PBEsol gives tetragonal C₆Nb₅Zr [#123] an elastic constant C33 of 693.9 GPa, an elastic constant C44 of 176.2 GPa, a Poisson's ratio (Hill average) of 0.220, a longitudinal speed of sound in a polycrystal of 8.709 km/s, a transverse speed of sound in a polycrystal of 5.216 km/s and an elastic Debye temperature of 766.4 K.
PBEsol gives tetragonal ordered Ga₀.₂Al₀.₈N [#87] a lowest optical phonon at the zone centre (negative if imaginary) of 237.3 cm⁻¹.
PBEsol gives Hf3VAl2C2 [P3m1] a lowest optical phonon at the zone centre (negative if imaginary) of 60.86 cm⁻¹.
PET-OMat-S+D3(BJ) (machine-learned potential) predicts that 1T-HfS2 [P-3m1] (+1.5% uniaxial strain along [11-20], other dimensions held) has an energy relative to the unstrained cell of 2.073 meV/atom and a uniaxial stress, positive in tension of 2.037 GPa.
HISS gives orthorhombic Cr₂MgO₅ [#63] a net moment of 0.50 μB per atom.
PBEsol gives monoclinic KRbS₅ [#8] (at a pressure of 3 GPa) a volume of 24.2 Å³ per atom.
PBEsol gives monoclinic AlCa₃Ga₂NbO₁₄Si₂ [#5] a volume of 12.1 Å³ per atom.
HSE06 predicts that tetragonal CuTa₃W₂ [#123] has a density of states within about 0.4 eV of the Fermi level of 0.720 states/eV per atom.
r²SCAN gives tetragonal CuIrMg₄ [#97] (at a pressure of 2.5 GPa) a theoretical band gap of 0.00 eV.
HSE06+D3 predicts that H2HgNCl [Pmma] (+0.5% uniaxial strain along [010]) has a lowest optical phonon at the zone centre (negative if imaginary) of 38.44 cm⁻¹.
optB86b-vdW predicts that orthorhombic Ni₂PdS₄ [#65] (at a pressure of 12 GPa) has a density of states within about 0.2 eV of the Fermi level of 0.561 states/eV per atom.
EAM (force field) predicts that orthorhombic FeNi₅ [#65] has a lowest optical phonon at the zone centre (negative if imaginary) of 186.4 cm⁻¹.